DFT results

At the vdW-DF-C09 level, a (001) slab of Ti2Rh (space group I4/mmm) (film 4.8 angstroms in thickness) shows a DOS within ~0.2 eV of EF of 1.582 states/eV per atom. According to optPBE-vdW, LaCrCl5F (space group I4mm) (remark: doubtful) has an electron effective mass m* of 1.08 m_e. At the PBEsol level, an O-for-N substitution (site 6 of 8) in ordered Ta0.375Nb0.625N (space group P3m1) (doped with 12.5% oxygen) shows a DOS within ~0.4 eV of EF of 0.215 states/eV per atom. At the r2SCAN level, a (100) slab of TlSe-type KInS2 (film 15.4 angstroms in thickness) shows a surface energy γ of 0.25 J m-2. According to HSE06, a (100) slab of K2SnBr4 (space group C2/m) (film 18.6 angstroms in thickness) has a calculated band gap of 3.20 eV. According to HISS, an Ag-for-Mo substitution in ordered TaW0.5Mo0.5 (space group F-43m) (site fraction 1/8) has a DOS within ~0.4 eV of EF of 0.584 states/eV per atom. According to LDA, a neutral Sc vacancy (8-fold site) in Sc3Si5 (space group P1) (32-atom cell) has a DOS within ~0.4 eV of EF of 0.372 states/eV per atom. At the MACE-MPA-0 (machine-learned potential) level, a Bi-for-Se substitution in ordered MgSe0.25Te0.75 (space group R3m) (site fraction 1/4) shows a substitution energy of 2.48 eV. At the PBEsol level, Fe4CoGa (space group Cm) shows a net magnetic moment μ of 1.77 μB per atom. According to LDA, a neutral W vacancy in VW (space group Pm-3m) (32-atom cell) has a DOS within ~0.4 eV of EF of 0.919 states/eV per atom. At the r2SCAN level, a Ru-for-Ir substitution (4-fold site) in Sc2VIr5B2 (space group P4/mbm) (site fraction 1/20) (remark: doubtful) shows a net μ_spin per cell of 6.401 μB. At the rev-vdW-DF2 level, CoRe2O8 (space group P-3) shows a DOS within ~0.4 eV of EF of 0.320 states/eV per atom, a DOS spin polarization near EF of -99.14 % and a largest atomic spin magnetic moment of 2.559 μB. According to HSE06, CoNi2InSb (space group P-6m2) has a DOS within ~0.2 eV of EF of 0.599 states/eV per atom. At the PET-MAD-S 1.6 (machine-learned potential) level, IrRhSn (space group Pnma) shows an atomic volume of 15.9 Å³/atom. According to PBEsol, the (110) surface of V8AlGe2 (space group C2/m) (7.9 Å film) has a work function of 3.97 eV. At the r2SCAN level, BaSrRhO3 (space group C2/m) shows a DOS within ~0.4 eV of EF of 0.376 states/eV per atom.